DFT results

| Crystal | Space group | Functional | Result |
|---|---|---|---|
| Sc3Ni4Si4 | Immm | r²SCAN | modulus of rigidity (G) 102 GPa; Young's modulus E 249 GPa; negative ratio of transverse to axial strain 0.23; crystal density 5.16 g/cm3; incompressibility K 151 GPa; universal anisotropy index A^U 0.05 |
| rhombohedral Ag2AuInBr6 | R3 | r²SCAN+rVV10 | E_hull 53 meV atom⁻¹; crystal binding energy relative to isolated atoms 2.72 eV atom⁻¹; crystal density 6.17 g/cm3; E_form (SOC) -0.543 eV atom⁻¹ |
| HfCuSn | P63mc | r²SCAN | first-neighbor distance r(Cu–Sn) 2.61 Å; first-neighbor distance r(Hf–Cu) 2.83 Å |
| Sr3Ni6Sb4P2 | Immm | r²SCAN | imaginary part of the interband dielectric function at 0.5 eV 46; imaginary part of the interband dielectric function at 0.75 eV 29; imaginary part of the interband dielectric function at 1 eV 22; imaginary part of the interband dielectric function at 1.25 eV 25; imaginary part of the interband dielectric function at 1.5 eV 19; imaginary part of the interband dielectric function at 2 eV 12 |
| tetragonal Ti3MnFe4 | P4/mmm | r²SCAN | DOS at the Fermi level 0.62 per eV per atom |
| C4H7ClN2Na2O4S | Imma | r²SCAN+rVV10 | mean Bader effective charge Q_B of Cl -0.82 e |
| cubic HfCuAuAl | F-43m | r²SCAN | elastic constant C11 175 GPa; elastic constant C12 143 GPa; elastic constant C44 53.2 GPa |
| orthorhombic Ti3Rh5 | Cmmm | r²SCAN | mean Bader effective charge Q_B of Ti 1.52 e; mean Bader effective charge Q_B of Rh -0.91 e |
| cubic CuSn2S4 | Fd-3m | r²SCAN | DOS at the Fermi level 0.41 per eV per atom |
| triclinic C17H15NO4 | P1 | r²SCAN+rVV10 | modulus of rigidity (G) 4.5 GPa; Young's modulus E 12.1 GPa; negative ratio of transverse to axial strain 0.35; crystal density 1.46 g/cm3; incompressibility K 12.4 GPa; universal anisotropy index A^U 3.7 |
| Sc6Ni5Ge | Immm | r²SCAN | V/N 16 Å³/atom |
| monoclinic K4Cr2O7 | C2 | HSE | calculated minimum direct band gap 2.38 eV |
| tetragonal UMn4P2 | P4_2/mnm | r²SCAN | modulus of rigidity (G) 67.2 GPa; Young's modulus E 160 GPa; negative ratio of transverse to axial strain 0.19; crystal density 8.19 g/cm3; incompressibility K 84.2 GPa; universal anisotropy index A^U 0.19 |
| monoclinic Ag5BiO4 | P2_1/c | r²SCAN | incompressibility K 53.8 GPa |
| triclinic Li3Y2MnS6 | P-1 | r²SCAN | saturation magnetic polarisation J_s 0.20 T |
| monoclinic C6H14N4O2 | C2/c | r²SCAN+rVV10 | conduction-band effective mass 5.10 m0 |
| CsPb2GaF8 | P-1 | r²SCAN | conduction-band effective mass 0.69 m0 |
| Fe4NiRh3 | I4/mmm | r²SCAN | saturation magnetic polarisation J_s 1.88 T; spin polarization at E_F -72 % |
| monoclinic CaZnBi | C2/m | r²SCAN+rVV10 | formation energy -0.6 eV atom⁻¹ |
| tetragonal Mg4Ag4Zn3 | I4/mmm | r²SCAN | reflectance dip wavelength 660 nm; R_min at the reflectivity dip 73 % |
| hexagonal Tm2Ni12P7 | P-6 | r²SCAN | DOS at the Fermi level 0.47 per eV per atom |
| AgAuAl | P-6m2 | r²SCAN | ρ × λ (worst axis) 14.7 ×10⁻¹⁶ Ω m² |
| tetragonal La4Ag3Ga | P4/mmm | r²SCAN | incompressibility K 54.5 GPa |
| rhombohedral Pr2Rh3Si | R-3m | r²SCAN | intensity reflection coefficient at 450 nm 53 %; intensity reflection coefficient at 550 nm 56 %; intensity reflection coefficient at 633 nm 58 %; intensity reflection coefficient at 650 nm 57 % |